Computed values

1. LuAgMo₂O₈ (P3̄m1, trigonal), pressurized to 5 GPa: DFT (r2SCAN) electron effective mass 1.87 electron masses
2. Rb3KZn2Pb2 (Pm), -0.75% biaxial strain in the (001) plane: DFT (r2SCAN) lattice constant a 6.855 Å, lattice constant b 6.638 Å, lattice constant c 7.250 Å, density 4.438 g/cm³, mean distance to the nearest neighbour 3.233 Å, shortest distance from Zn to its first shell of neighbours 2.654 Å
3. PtPd₂Al (Fmmm, orthorhombic), -2% [100] uniaxial strain: DFT (PBEsol) volume 14 Å³ per atom
4. Pb₃ZnSSe₃ (Amm2, orthorhombic), pressurized to 0.5 GPa: hybrid DFT (HSE06) volume 28 Å³ per atom
5. Sr₂CrNbO₆ (C2/m, monoclinic), antiferromagnetic order between adjacent (001) planes: DFT (PBEsol) density 5.760 g/cm³, mean distance to the nearest neighbour 2.083 Å
6. LuIrAl (P6̄2m, hexagonal), -3.6% biaxial strain parallel to (0001): DFT (r2SCAN) lattice constant a 6.677 Å, lattice constant c 4.195 Å, density 12.12 g/cm³, mean distance to the nearest neighbour 2.664 Å, shortest distance from Ir to its first shell of neighbours 2.606 Å, longest distance from Ir to its first shell of neighbours 2.904 Å
7. Ni₇Co (R3̄m, rhombohedral), in the Fe₇Co lattice: DFT (r2SCAN) density of states within about 0.2 eV of the Fermi level 1.124 states/eV per atom, spin polarisation near the Fermi level -71.39 %, largest spin moment on one atom 2.117 μB
8. Tl2NiSnTe4 (I-42m): DFT (PBEsol) (remark: doubtful: it relaxed to a cell whose proportions differ from the given one's by over 8%) largest spin moment on one atom 0.457 μB
9. Hf2Ir2Co2InGa (P-4m2), P-4m2 order with 67% unlike pairs: PBEsol+DMFT calculated band gap 0.0 eV
10. C4H12F4O2Se2Sn2 (P-1), at 2 GPa: r2SCAN+D3(BJ) (remark: doubtful: two programs disagree under rVV10) shortest distance from F to its first shell of neighbours 2.042 Å
11. K₃ClBr₂ (P3̄m1, trigonal): DFT (PBEsol) shear modulus (Hill average) 8.71 GPa, Young's modulus (Hill average) 22.17 GPa, elastic constant C11 27.26 GPa, elastic constant C12 9.02 GPa, elastic constant C13 12.66 GPa
12. CrOs₃ (Pmmn, orthorhombic): hybrid DFT (HSE06) lowest optical phonon at the zone centre (negative if imaginary) 122.6 cm⁻¹
13. AgAlGeS4 (I-4), +2% uniaxial strain along [001]: DFT (PBEsol) electron effective mass 0.34 electron masses
14. Ti₄PbSn (P6̄m2, hexagonal): DFT (r2SCAN) formation energy -0.2 eV per atom
15. BaLaFeSnO₆ (Pc, monoclinic): CAM-B3LYP (remark: not the ground state) largest spin moment on one atom 4.180 μB
16. CoAu₂AgIn (P3m1, trigonal): DFT (r2SCAN) calculated band gap 0.0 eV
17. MoAg (Pmma, orthorhombic): EAM (force field) volume 17 Å³ per atom
18. In₃Ga₂N₃Sb₂ (Imm2, orthorhombic): DFT (r2SCAN) volume 20 Å³ per atom
19. Li₂BaSiO₄ (I4̄2m, tetragonal), (100) in-plane biaxial strain of +2%, no out-of-plane cell relaxation: DFT (PBEsol) calculated band gap 4.5 eV
20. ZnInSbSe (R3m): DFT (PBEsol) calculated band gap 0.0 eV
21. USbAsO₆, 2D form, in-plane εxx = εyy = +1%: DFT (PBEsol) energy relative to the unstrained cell 0.841 meV/atom, mean in-plane stress, positive in tension 0.667 N/m
22. K₄HgP₂ (R3̄m, rhombohedral), -0.5% biaxial strain parallel to (112̄0): DFT-LDA calculated band gap 1.1 eV
23. CsGeO₆Br (P312, trigonal): LC-ωPBE calculated smallest direct gap 9.214 eV
24. Ca₂MgO₂I₂ (C2/m, monoclinic): DFT (PBEsol) electron effective mass 0.31 electron masses
25. FeZn₁₃ (C2/m, monoclinic), +2.4% biaxial strain parallel to (001): DFT (r2SCAN) longest distance from Zn to its first shell of neighbours 3.079 Å, strain normal to the (001) plane -1.883 %
26. C₃H₃N₇Se₃ (P1̄, triclinic): rVV10 volume 14 Å³ per atom
27. BaMg₂AgSi (I4mm, tetragonal), +3% biaxial strain parallel to (001): DFT (r2SCAN) lattice constant a 4.714 Å, lattice constant c 11.66 Å, density 4.126 g/cm³, mean distance to the nearest neighbour 2.881 Å, shortest distance from Mg to its first shell of neighbours 2.801 Å, longest distance from Mg to its first shell of neighbours 2.906 Å
28. Hg₃Zn₃S₂Se₄ (P3m1, trigonal): TASK electron effective mass 0.12 electron masses
29. CrCdO₆I (P3̄1m, trigonal): hybrid DFT (HSE06) calculated band gap 0.0 eV
30. CuAuAgIn (Pmm2, orthorhombic): DFT (PBEsol) volume 17 Å³ per atom
31. SrCu₃Ge₄O₁₂ (Im3̄, cubic): B3PW91 magnetic moment 0.1 μB per atom
32. Al₂In₂NPAs₂ (C2, monoclinic): hybrid DFT (HSE06) (remark: doubtful: it includes the strain energy of another functional's geometry) energy relative to the Pmm2 order -41.46 meV/atom